First-principles data

compound	method	remark	result
S adatom defect in free-standing monolayer MoS2 (2H phase)	r2SCAN+rVV10	-	q at EF = E_VBM + Eg/2 0.00 e
intralayer W_i in freestanding 1L-WSe2 (2H, biaxial strain ε = +2%)	HSE	a charge is only barely stable	q at EF = E_VBM + Eg/2 0.00 e; most positive thermodynamically stable charge 1 e; minimum stable defect charge q_min -1 e